First-principles data

Q: What does r2SCAN+D3(BJ) give for zirconium diselenide (space group I41/amd, No. 141)?
A: The energy relative to the P42/nmc structure is -126.4 meV/atom.

Task: estimate the DFT (LDA) result for hafnium disulphide (space group Pca21, No. 29).
Answer: energy relative to the P42/nmc structure -148.8 meV/atom